Computed values

compound	symmetry	theory	remark	result
DyO6SbSn	P312	r2SCAN meta-GGA	-	volumetric mass density 7.04 g/cc; decomposition energy (negative if stable) 26 meV/atom
B2InIr2	I4/mmm	r2SCAN meta-GGA	-	cell volume per atom 12.6 Å³/atom
InO2Sc3(001) slab	Pmmn	r2SCAN meta-GGA	-	workfunction 4.01 eV
AlCu2GaS4	I-4	a search for surface states (r2SCAN)	may differ on a face or cut of like energy	theoretical intrusion of empty surface bands into the bulk gap 0.00 eV; theoretical intrusion of filled surface bands into the bulk gap 0.00 eV; theoretical energy range of the band gap covered by surface states 0.00 eV
Sc3Pd4	R-3	r2SCAN meta-GGA	-	shear modulus μ 28 GPa; Young's modulus 78 GPa
Li4O10Ti2V3	P-1	r2SCAN+U	-	volumetric mass density 4.02 g/cc; decomposition energy (negative if stable) 31 meV/atom
OTi3V	Pm-3m	r2SCAN meta-GGA	-	shear modulus μ 87 GPa; Young's modulus 222 GPa
rhombohedral K2O3Sn2	-	HSE06 hybrid DFT	-	theoretical bandgap 1.74 eV